Task: estimate the PBEsol result for V_N^{0} (next to 1 Al and 3 Ga) in ordered Ga0.5Al0.5N (P3m1, trigonal) (36 atoms per supercell) (remark: doubtful).
Answer: total spin magnetic moment of the cell 0.101 μB and maximum site-projected spin moment 0.011 μB

Q: What does PBE give for Zn_Na in ordered Na0.5Li0.5NbO3 (R3, rhombohedral) (sublattice concentration 1/4)?
A: The a-axis lattice constant is 5.348 Å, the unit-cell parameter c is 13.94 Å, the average distance from the dopant site to its 6 nearest neighbors is 2.229 Å and the change in cell volume per atom is -2.099 %.